Computed values

Calculations on Cu2FN (P-4m2) with PET-OMat-S (machine-learned potential) yield a volume of 11.9 Å³/atom.